Calculated properties

1. indium gallium oxide (amorphous, 1 In per 5 Ga), O atom (bonded to 2 In and 1 Ga at 1.86 to 2.18 Å), non-defective cell, melt-quench realization 5: r2SCAN (remark: such values missed their lab check; a learned potential made the glass) quadrupole coupling C_Q of ¹⁷O 3.72 MHz, field-gradient asymmetry η 0.62
2. fluorinated monoclinic HfO2(-111), with 18.3 F per nm², then modified (O replaced by 2 F: 2.3 per nm²), recoil ejection of HfF from the surface, single trajectory, 11.92 eV kick to the whole HfF group along the outward normal (4 Hf-F and 1 Hf-O surface bonds, Hf 2.01 Å below the topmost atom), 1.31 nm² cell at 0 K, fragment taken as the kicked atoms with the ligands they carried, less any lost on the way: r2SCAN molecular dynamics kinetic energy of the departing fragment along the normal (at 15.87 fs) 9.78 eV, kinetic energy of the departing fragment along the normal (at 35.54 fs) 5.75 eV, kinetic energy of the departing fragment along the normal (at 59.54 fs) 2.74 eV, kinetic energy of the departing fragment along the normal (at 92.54 fs) 1.73 eV, kinetic energy of the departing fragment along the normal (at 131.54 fs) 1.74 eV, kinetic energy of the departing fragment along the normal (at 170.54 fs) 1.56 eV
3. fourth intermediate in the aqueous cleavage of the Si-Si bond of SiF3-SiF3 (a cluster model of silicon) by F⁻, 3 further explicit waters, etchant at 1 mol/L, associative path; at this point: with the bond broken and a new group on the center: B3LYP-D4/C-PCM Si-Si distance (bond to the leaving group) 5.443 Å, Si-O distance (new bond) 1.677 Å, angle between the new bond and the bond to the leaving group 59 degrees
4. B3-type AlN with cation-site occupancies of 12.5% Zn and 12.5% Sn, σ = 0, single SQS configuration, Al36Zn6Sn6N48: LDA (remark: not checked against measurements) energy relative to the wurtzite phase -3.4 meV per formula unit
5. sapphire (alumina), Be incorporated on the Al sublattice (BeAl), charge +2, spin 3/2, about C3 symmetry, nucleus: Al with 6 O at 1.85 to 1.97 Å, 1.92 Å from the atom with the most spin, mean of 3 alike: r2SCAN on HSE06 geometries (remark: the isotropic part lacks core polarization) isotropic ²⁷Al hyperfine coupling a -5.51 MHz, axial ²⁷Al hyperfine coupling b (A∥ = a + 2b) 0.34 MHz
6. monoclinic P21/c HfO2 co-doped with Sc (9.38%) and V (9.38%) on the cation sublattice, σ = 0, single SQS configuration, Hf26Sc3V3O64: r2SCAN+rVV10 effective coordination number of O 3.1, mean bond length of O 2.073 Å
7. the gas-phase protolysis W(CH3O)2Cl3 + CH3OH → W(CH3O)3Cl2 + HCl: PBE0-D3(BJ)//ωB97X-D3(BJ) (remark: the same calculation in ωB97M-V missed its lab check on transition metals' reaction enthalpies; strong spin-orbit coupling is left out) reaction enthalpy at 298 K 12.0 kJ/mol
8. clean Ge(100)-p(2×2) with buckled dimers, surface Ge atom (bonded to 3 Ge, and to Si of the adsorbate; 0.5 Å below the adsorbate-free surface's top heavy atom; one of 2 alike) beside the adsorbed product of the step Si2Cl6 → SiCl3* + SiCl3* (SiCl3 = trichlorosilyl), θ = 0.78 nm⁻²: r2SCAN on r2SCAN+rVV10 geometries (remark: the product may have lower forms) Bader charge of Ge (ground state) -0.06 e, Bader charge of Ge (with the core hole, counting its charge) -0.53 e, range of the initial-state Ge 3d5/2 shifts over the like atoms (highest less lowest) 0.19 eV
9. gas-phase reaction W(CO)5(NH3) → W(CO)4(NH3) + CO: a collision-limit estimate on r2SCAN-D4//PBE0-D3(BJ) (remark: not checked against measurements) log10 of an upper bound on the high-pressure rate constant in s⁻¹ (200 °C) -2.6, log10 of an upper bound on the high-pressure rate constant in s⁻¹ (300 °C) 1.1, log10 of an upper bound on the high-pressure rate constant in s⁻¹ (400 °C) 3.6
10. Me-amd* + O* → CH3NC(CH3)NCH2* + OH* on Co(0001), Me-amd: N,N'-dimethylacetamidinate: rev-vdW-DF2 (remark: this method missed its lab check) activation barrier from the separately adsorbed reactants 1.25 eV
11. bare (0001) facet of β-phase Si3N4, band of the N-C stretch of CH2 bonded to C and N (the 4th highest in wavenumber of 4 such; one mode per cell) at the reacting site after the step Hf(NEtMe)4 → Hf(NEtMe)3* + NEtMe*, cell covering 1.5 square nanometres: PBEsol (remark: the product may have lower forms) mean length of the stretching bonds 1.499 Å
12. α-cristobalite SiO2(101) with a single-silanol density of 4.9 nm⁻², reaction O-SiMe2(OMe)* + H2O → O-SiMe2(OH)* + MeOH (co-reactant's ligand exchange; following O-H* + SiMe2(OMe)2 → O-SiMe2(OMe)* + MeOH; the grafted Si is bonded to one O of the surface), calculated in a cell of 1.63 square nanometers: rev-vdW-DF2//r2SCAN+rVV10 (remark: not checked against measurements) adsorption energy before reaction (negative if bound) -0.73 eV, reaction energy (from the separated reactants to the separated products) 0.02 eV, reaction energy (from the separated reactants to the adsorbed products, before desorption) -0.80 eV, desorption energy of the gaseous product 0.82 eV
13. gas-phase dissociation GeHEt3 → GeEt3 + H: CCSD(T)//ωB97X-D3(BJ) (remark: not checked against measurements) bond dissociation energy at 0 K 3.65 eV
14. amorphous Ga-Zn oxide (Ga:Zn = 1:5), Zn atom (bonded to 4 O; 2.79 Å from the defect) at interstitial H (charge -1; as H on metal; nearest metals Zn at 1.8 Å, Zn at 1.8 Å, Zn at 2.6 Å, Zn at 2.8 Å and Zn at 2.8 Å): r2SCAN (remark: not checked against measurements; a learned potential made the glass; usually not the lowest form at this charge; without the cell's charged background, about 0.2 eV higher per unit of positive charge; with the core hole its sign may differ) initial-state Zn 1s binding-energy shift (relative to its element's mean in the defect-free film) 0.39 eV, initial-state Zn 1s binding-energy shift (relative to the same atom without the defect) -0.10 eV
15. 4H-SiC(0001), with one OH on each top Si atom, recoil ejection of Si(OH) from the surface, T = 0 K, supercell area 0.98 nm², outward normal recoil of the whole Si(OH) species, with its Si atom 2.06 Å deeper than the topmost atom and 3 Si–C bonds to the surface: r2SCAN mean length of its Si-C bonds to the surface (before the kick) 1.88 Å, Si-O bond length within the group (before the kick) 1.66 Å, O-H bond length within the group (before the kick) 0.97 Å, total Bader charge of the group (before the kick) 2.06 e
16. wurtzite ZnO (space group P63mc), Mn on Zn's site, neutral, 5 unpaired electrons: HSE06 distance from Mn to O (the 3 nearest O) 2.04 Å, stretching force constant between Mn and O (the 3 nearest O) 6.2 eV/Å², distance from Mn to O (the 4th nearest O) 2.05 Å, stretching force constant between Mn and O (the 4th nearest O) 5.6 eV/Å²
17. Al(CH3CH(CH3)O)(CH3)2 + HI → Al(CH3CH(CH3)O)(CH3)I + CH4 (gas phase): PW6B95-D3(BJ)//ωB97X-D3(BJ) reaction enthalpy at 298 K -160.9 kJ/mol
18. indium zinc oxide (amorphous, 2 In per 1 Zn), Zn atom (bonded to 4 O; to 5 O without the defect; 2.38 Å from the defect) at an O vacancy (charge +2; the missing O was bonded to 3 In and 1 Zn; nearest metals In at 2.3 Å, Zn at 2.4 Å, In at 2.7 Å, In at 2.8 Å and In at 3.0 Å): r2SCAN (remark: not checked against measurements; a learned potential made the glass; includes a lasting rearrangement of the glass; without the cell's charged background, about 0.2 eV higher per unit of positive charge; with the core hole its sign may differ) initial-state Zn 1s binding-energy shift (relative to its element's mean in the defect-free film) 0.48 eV, initial-state Zn 1s binding-energy shift (relative to the same atom without the defect) 0.53 eV
19. rutile TiO2 (space group P42/mnm), Ga on Ti's site next to interstitial H, charge -1, spin 1/2, about C1 symmetry, nucleus: Ti with 6 O at 1.95 to 2.04 Å, with the most spin: r2SCAN on HSE06 geometries net spin on the atom (in its Voronoi cell) 0.488 electrons
20. the gas-phase protolysis Rh(acac)(cod) + (CH3)3CNH2 → Rh((CH3)3CNH)(cod) + Hacac, Hacac: acetylacetone (enol), acac: acetylacetonate, cod: 1,5-cyclooctadiene: collision-limit rate theory on r2SCAN-D4//ωB97X-D3(BJ) (remark: the same calculation in ωB97M-V missed its lab check on rates; no saddle was found, and the real rate may be far lower) log10 of an upper bound on the rate constant in cm³ molecule⁻¹ s⁻¹ (100 °C, high-pressure limit) -29.5, log10 of an upper bound on the rate constant in cm³ molecule⁻¹ s⁻¹ (200 °C, high-pressure limit) -25.1, log10 of an upper bound on the rate constant in cm³ molecule⁻¹ s⁻¹ (300 °C, high-pressure limit) -22.2, log10 of an upper bound on the rate constant in cm³ molecule⁻¹ s⁻¹ (400 °C, high-pressure limit) -20.2
21. p(2×2) asymmetric-dimer phase of clean Si0.5Ge0.5(100), surface Si atom (bonded to 2 Si and Ge, and to N of the adsorbate; 0.6 Å below the adsorbate-free surface's top heavy atom) beside intact adsorbed HNMe2, θ = 0.82 nm⁻²: HSE06 ΔSCF on r2SCAN+rVV10 geometries (remark: one random arrangement of the alloy) core-level Si 2p3/2 binding energy (from the vacuum level of the adsorbate-free surface, calibrated to one measured line) 104.83 eV, core-level Si 2p3/2 binding-energy shift (relative to the substrate's own line) 0.60 eV
22. indium gallium oxide (amorphous, 3 In per 1 Ga), O atom (neighbours In at 2.10 Å (which has 5 O), In at 2.13 Å (6 O), In at 2.14 Å (5 O); 2.3 Å from the defect) at interstitial H (charge -1; as H on metal; nearest metals Ga at 1.6 Å, In at 2.3 Å, In at 3.0 Å, Ga at 3.4 Å and In at 3.5 Å): LAK ΔSCF on r2SCAN geometries (remark: not checked against measurements; a learned potential made the glass; usually not the lowest form at this charge; includes a lasting rearrangement of the glass; without the cell's charged background, about 0.2 eV higher per unit of positive charge) core-level O 1s binding-energy shift (relative to its element's mean in the defect-free film) -1.02 eV
23. diamond cubic Si (space group Fd-3m), In on Si's site next to Pt on Si's site, net spin 1 μB at charge 0 and 0 μB at charge -1: r2SCAN (remark: this method missed its lab check) transition level above valence band (0/-1) 0.56 eV, transition level below conduction band (0/-1) 0.21 eV
24. the reaction Al(EtCp)Cl* → AlCl* + (EtCp)* on Al/Co-terminated CoAl(110): harmonic transition-state theory on rev-vdW-DF2 (remark: this method missed its lab check on barriers; an adsorbate's ring lies on the surface, and has nearly left its metal) log10 of the forward rate constant in s⁻¹ (200 °C) 7.5, log10 of the forward rate constant in s⁻¹ (300 °C) 8.5, log10 of the forward rate constant in s⁻¹ (400 °C) 9.2